Calculated properties

[TM] SnGeSe₂S₂ (space group #1) (remark: doubtful): electron effective mass m* = 0.69 m_0
[r²SCAN] lanthanum bismuth indium oxide (La₃BiIn₄O₁₂) (space group #6): electron effective mass m* = 1.10 m_0
[r²SCAN+rVV10] ZnInAsTe (space group #160): electron effective mass m* = 0.05 m_0
[rMS-RPBEl] potassium silver carbide (KAgC₂) (space group #131): electron effective mass m* = 0.42 m_0
[HSE06] tin lead oxide (SnPb₅O₈) (space group #2): electron effective mass m* = 0.81 m_0
[r²SCAN] scandium indium chromium oxide (ScIn₃Cr₂O₁₂) (space group #38): electron effective mass m* = 1.38 m_0
[WC] lithium copper oxide (Li₅CuO₄) (space group #12): electron effective mass m* = 1.11 m_0
[vdW-DF2] VSeSH (space group Pm) (remark: doubtful): electron effective mass m* = 1.21 m_0
[r²SCAN+D3(BJ)] LuCl2Br (space group C2/m): electron effective mass m* = 0.91 m_0
[GGA-PBEsol] hafnium tin sulfide (HfSnS₄) (space group #74) (remark: doubtful: the result may have an error that comes from the set-up or the analysis): electron effective mass m* = 0.26 m_0
[GGA-PBEsol] Cs2K2Na4TeSe3 (space group Pm): electron effective mass m* = 0.24 m_0
[r²SCAN] gallium vanadium oxide (GaVO₄) (space group #63) (remark: doubtful): electron effective mass m* = 3.37 m_0
[rev-vdW-DF2] scandium bismuth telluride (ScBiTe₃) (space group #160): electron effective mass m* = 1.13 m_0
[MS1] Cd₂HgSSe₂ (space group #36): electron effective mass m* = 0.06 m_0
[r²SCAN+SOC] Ca₄PBr₅ (space group #12): electron effective mass m* = 0.57 m_0
[GGA-PBEsol] Cs2SnBrI3 (space group Immm): electron effective mass m* = 0.14 m_0
[SCAN+rVV10] Cr₂AsPS₈ (space group #8) (remark: doubtful): electron effective mass m* = 0.57 m_0
[GGA-PBEsol] Rb₃K₃Cd₆AsP₅ (space group #157) (remark: doubtful: the gap is so narrow that the bands may be inverted): electron effective mass m* = 0.03 m_0
[GGA-PBEsol] RbNa₂AsO₄ (space group #23): electron effective mass m* = 0.43 m_0
[GGA-PBEsol] Fe₄AsP₃Se₄ (space group #1): electron effective mass m* = 2.13 m_0
[HSEsol] InGaSe₂Te₂ (space group #1): electron effective mass m* = 0.23 m_0
[HSE06] SrNiO3 (space group P63mc): electron effective mass m* = 1.57 m_0
[r²SCAN+D3(BJ)] ZrSe2 (space group R-3m), sheet, 4 layers (remark: doubtful): electron effective mass m* = 0.39 m_0
[AM05] indium aluminum arsenide (InAl₂As₃) (space group #9): electron effective mass m* = 0.08 m_0
[GGA-PBEsol] Cs₄Se₂Te₃S (space group #1): electron effective mass m* = 0.44 m_0
[mTASK] K₃Na₃AsP₂H₃ (space group #146): electron effective mass m* = 0.65 m_0
[HSE06] barium strontium titanium oxide (BaSrTi₂O₆) (space group #160): electron effective mass m* = 0.93 m_0
[r²SCAN+D3(BJ)] indium gallium selenide (InGaSe₂) (space group #51), two-dimensional structure, 1 layer: electron effective mass m* = 0.18 m_0
[HISS] Hf₃TiS₃Se₅ (space group #6), two-dimensional structure, 2 layers: electron effective mass m* = 0.42 m_0
[r²SCAN] potassium rhodium selenide (KRhSe₂) (space group #164): electron effective mass m* = 0.37 m_0
[r²SCAN] sodium magnesium tin selenide (Na₂MgSnSe₄) (space group #82): electron effective mass m* = 0.31 m_0
[HSE06] AgTeI (space group #12) (remark: doubtful): electron effective mass m* = 0.24 m_0